Calculated properties

HSE06 hybrid DFT predicts that a Sn_P center in indium phosphide (remark: not checked against measurements) has a zero-phonon line for electron capture in charge state 0 of 0.83 eV, a reorganization energy for electron capture by the q = 0 defect of 0.29 eV, a mean phonon energy of the q → q − 1 electron-capture transition with q = 0 of 24 meV, a HR factor S, lower limit (e⁻ capture, charge state 0) of 11.9, a classical electron capture barrier for charge state 0 of 0.26 eV and an Eem (radiative e⁻ capture, initial charge 0) of 0.54 eV.